DFT results

monoclinic ZrO2 in P21/c, W on Zr's site, charge -1, spin 3/2, about C1 symmetry, nucleus: Zr with 7 O at 2.05 to 2.27 Å, 3.18 Å from the atom with the most spin
functional: r²SCAN on HSE06 geometries
remark: hardly checked against measurements for such a metal; the isotropic part is numerically unsure by about 3 MHz; the isotropic part lacks core polarization; in a test radical the isotropic part was over 25% off the all-electron value
a$_{iso}$(⁹¹Zr): -2.89 MHz